DFT results

r2SCAN meta-GGA run on Cr4CuSe8 in F-43m finished: average net Bader charge per Cu atom = 0.50 e, average net Bader charge per Cr atom = 1.22 e, average net Bader charge per Se atom = -0.67 e
r2SCAN+rVV10 run on Pd3Ca4Sb8 in P-4m2 finished: average net Bader charge per Ca atom = 1.39 e, average net Bader charge per Pd atom = -0.69 e, average net Bader charge per Sb atom = -0.44 e